First-principles data

With r2SCAN+rVV10, we obtain for polar o-Hf₀.₅Zr₀.₅O₂ with 6.25% of the cations replaced by Ba and 3.12% of the O sites left vacant as compensation (biaxially strained (+2%) (001) film, single Hf₁₅Zr₁₅Ba₂O₆₂ SQS, coherent polarization reversal, O-crossing path through Pbcm (cation planes traversed)) a mean travel of the anions relative to the cations of 0.693 Å and an effective charge of an anion over its travel of -2.10 e.
With r2SCAN+rVV10, we obtain for wurtzite GaN co-doped with Be (4.17% of cation sites) and Ge (4.17% of cation sites) (cell relaxed to zero stress, single Ga₄₄Be₂Ge₂N₄₈ SQS, all units switched together via the layered hexagonal phase) a mean travel of the anions relative to the cations of 1.269 Å and an effective charge of an anion over its travel of -2.97 e.